DFT results

[r2SCAN, at 0 K, by one route] LaBiO3 in R3c: spontaneous polarisation = 20.8 μC/cm²